DFT results

| compound | case | method | remark | result |
|---|---|---|---|---|
| the reaction CHCHCHCHCC* → CCHCHCHCC* + H* on Mo(111) | - | optB88-vdW//rev-vdW-DF2 | not checked against measurements | reaction energy relative to isolated adsorbed species, without coadsorbate interactions -0.57 eV |
| bare Ru(0001) | reaction Ru(tmm)(CO)3 → C7H5O3Ru* + H* (by C-H scission; Ru(tmm)(CO)3 = tricarbonyl(trimethylenemethane)ruthenium) at a full inhibitor layer of iodoethane (bound by EtI → C2H4* + I* + ½ H2; 2.5 per nm²), 1.57 nm² cell | rev-vdW-DF2//r2SCAN+rVV10 | not checked against measurements | reaction energy to the adsorbed products, relative to the separated reactants 0.25 eV |